Calculations on Al6PAs3Sb2 (Cm) (at a pressure of 2 GPa) with HSE06@PBE yield a calculated smallest direct gap of 1.647 eV.
Calculations on Sr2MnFeO6 (P4/mmm) with DFT (PBE) yield a density of states within about 0.2 eV of the Fermi level of 0.151 states/eV per atom, a spin polarisation near the Fermi level of 18.15 % and a largest spin moment on one atom of 3.418 μB.
With DFT (PBE), we obtain for Co2OTe (P3m1) a magnetic moment of 0.69 μB per atom.
Calculations on NaLaSn2O6 (I-42m) (-1% biaxial strain in the (110) plane) with DFT (PBEsol) yield an energy relative to the unstrained cell of 2.749 meV/atom and a mean in-plane stress, positive in tension of -3.208 GPa.